| Formula | System | Theory | Remark | Transition level above valence band of In0.5Ga0.5As (+2/+1) [eV] |
|---|---|---|---|---|
| DB_As + H (As back-bonded to 2 Ga and 1 In) near the Al₂O₃/In₀.₅Ga₀.₅As(110) interface | 0.6 Å into the In0.5Ga0.5As from interface 1, the upper (110) face of In0.5Ga0.5As against Al2O3 | HSE | one site in one model; one charge is only metastable; a lower structure may be missing; includes a wider rearrangement of the stack; the carrier is trapped on other atoms nearby; this method missed its lab check | -0.15 |